{"formula": "Y3Te2", "sg": "Pnma", "xc": "G0W0@r2SCAN", "lifetime of electrons at 2 eV by G0W0 [fs]": 4.3, "inelastic mean free path of electrons at 2 eV by G0W0 [nm]": 1.07, "inelastic mean free path of electrons at 5 eV by G0W0 [nm]": 0.2}
{"formula": "Ti4N", "sg": "C2/m, No. 12", "case": "start: r²SCAN", "xc": "G0W0@r2SCAN", "lifetime of electrons at 2 eV by G0W0 [fs]": 4.1, "inelastic mean free path of electrons at 2 eV by G0W0 [nm]": 1.2, "lifetime of holes at 2 eV by G0W0 [fs]": 2.3, "inelastic mean free path of holes at 2 eV by G0W0 [nm]": 0.63, "inelastic mean free path of electrons at 5 eV by G0W0 [nm]": 0.3}
{"formula": "rock-salt yttrium arsenide", "xc": "G0W0@r2SCAN", "lifetime of electrons at 2 eV by G0W0 [fs]": 11.4, "inelastic mean free path of electrons at 2 eV by G0W0 [nm]": 10.0, "inelastic mean free path of electrons at 5 eV by G0W0 [nm]": 2.3, "lifetime of holes at 2 eV by G0W0 [fs]": 10.4, "inelastic mean free path of holes at 2 eV by G0W0 [nm]": 3.3}
{"formula": "Ba5GeBr4", "sg": "I4/m, No. 87", "case": "start: r²SCAN", "xc": "G0W0@r2SCAN", "lifetime of electrons at 2 eV by G0W0 [fs]": 2.4, "inelastic mean free path of electrons at 2 eV by G0W0 [nm]": 0.8, "inelastic mean free path of electrons at 5 eV by G0W0 [nm]": 0.3}